Calculated properties

| formula | symmetry | system | method | remark | smallest-magnitude principal value of the ⁵³Cr hyperfine tensor [MHz] | intermediate-magnitude principal value of the ⁵³Cr hyperfine tensor [MHz] | largest-magnitude principal HFCC Aii(⁵³Cr) [MHz] | core-polarization contribution to the ⁵³Cr isotropic hyperfine constant [MHz] |
|---|---|---|---|---|---|---|---|---|
| monoclinic ZrO2 | P21/c | Cr on Zr's site, charge -2, spin 2, about C1 symmetry, nucleus: Cr with 4 O at 1.98 to 2.12 Å, part of the defect and with the most spin | DFT-HSE06 | transition-metal guests' couplings missed their lab check; the orbital term is left out, and may be large | 5.53 | 19.3 | 22.8 | 51.8 |